## monoclinic SrTiF₅ [C2/c, no. 15], neutral Ti on the Sr site (Ti_Sr), cell size N_atoms = 28
DFT-r2SCAN results
calculated widest band gap in the vicinity of the Fermi level: 4.577 eV
calculated highest occupied to lowest unoccupied eigenvalue gap: 0.407 eV

## Li2BaSrSb2 [P-3m1], (11-20) surface, 7.2 Å film
DFT-PBEsol results
surface energy: 0.7 J/m2

## orthorhombic SrAg₂AlSe₄ [I222, no. 23]
SG4 results
remark: doubtful: it includes the strain energy of another functional's geometry
E_f: -0.8 eV/atom

## (101̄0) hexagonal W₂Fe₃Si surface [P6₃/mmc, no. 194], 4.1 Å slab
DFT-HSE06 results
density of states within about 0.2 eV of the Fermi energy: 0.502 states/eV per atom
spin polarization near the Fermi level: 39.70 %
maximum local spin moment: 3.126 μB

## (110) tetragonal Hf₄VC₅ surface [I4/mmm, no. 139], 9.1 Å slab
DFT-HSE06 results
remark: doubtful: it includes the strain energy of another functional's geometry
surface energy: 1.5 J/m2

## CrCoNi2 [P4/mmm]
LDA (VWN) results
net magnetization: 0.3 μB per atom

## SnGe2 [Cm], Sb substituting for Sn (next to 1 Ge and 3 Sn), 1 in 12
BEEF-vdW results
density of states within about 0.4 eV of the Fermi energy: 0.201 states/eV per atom

## BaIr [P63/mmc], neutral Ir vacancy (site 1 of 2), 32-atom cell
DFT-r2SCAN results
density of states within about 0.4 eV of the Fermi energy: 1.104 states/eV per atom

## (010) monoclinic HgSnS surface [P2₁/m, no. 11], 9.9 Å slab
DFT-r2SCAN results
remark: doubtful: it includes the strain energy of another functional's geometry
surface energy: 0.3 J/m2

## Ni7Ge4 [P-6m2]
DFT-r2SCAN results
a: 3.937 Å
unit-cell edge length c: 9.928 Å

## Co2NiAl [P4/mmm]
DFT-r2SCAN results
density of states within about 0.4 eV of the Fermi energy: 0.702 states/eV per atom
spin polarization near the Fermi level: -60.80 %
maximum local spin moment: 1.681 μB

## Zr3VS8 [R-3m], sheet, 1 layer
HSE06+D3(BJ) results
remark: doubtful
calculated energy band gap: 1.1 eV